With r²SCAN+rVV10, from the optical spectrum, we obtain for trigonal LiSb4Te7 (P-3m1) a ħω_p (Drude) of 1.69 eV.